Calculated properties

According to a mean-field microkinetic model on RPBE//rev-vdW-DF2 (worse than guessing on published processes), ABC-type thermal ALD of Rh on Rh(111) (A = Rh(EtCp)(cod), B = O₂, C = NH₃) (doses: 10 Pa for 2 s then 100 Pa for 10 s then 100 Pa for 10 s, with 5 s purges, cod: 1,5-cyclooctadiene) (remark: this model missed its lab check; depends on steps whose barriers are unknown; the model has no sink for the precursor's carbon, so any that stays limits growth; no growth of Rh, with solid RhO2 favoured; that may be false, as this functional puts deposition too far uphill) has a net Rh growth per cycle (100 °C) of 0.00 atoms/nm², a net Rh growth per cycle (200 °C) of 0.00 atoms/nm² and a net Rh growth per cycle (300 °C) of 0.00 atoms/nm².
At the a mean-field microkinetic model on optB88-vdW//rev-vdW-DF2 (worse than guessing on published processes) level, an AB-type thermal ALD process (A = Rh(acac)3, B = Si₃H₈) for RhSi on Si-terminated MnP-type RhSi(011) (lattice constants b < a < c) (doses: 10 Pa for 2 s then 100 Pa for 10 s, with 5 s purges, acac: acetylacetonate) (remark: this model missed its lab check; growth from the precursor alone may be false; the model has no sink for the precursor's carbon, so any that stays limits growth; no growth of RhSi, with solid SiO2 favoured; that may be false, as this functional puts deposition too far uphill) shows a net Rh growth per cycle (400 °C) of 0.00 atoms/nm² and a net Si growth per cycle (400 °C) of 0.00 atoms/nm².